Simulation summary

| Compound | System | Functional | Remark | Core-level W 4f7/2 binding energy (from the Fermi level, calibrated to one measured line) [eV] | Core-level W 4f7/2 binding-energy shift (relative to the substrate's own line) [eV] |
|---|---|---|---|---|---|
| pristine tungsten (110) substrate | surface W atom (bonded to 10 W, and to Cl of the adsorbate; level with the adsorbate-free surface's top heavy atom; one of 2 alike) beside the adsorbed product of the step TiCl4 → TiCl3* + Cl*, at a coverage of 0.88/nm² | PBEsol ΔSCF on r2SCAN+rVV10 geometries | its lab check passed, but had no case like this; the product may have lower forms | 31.25 | -0.14 |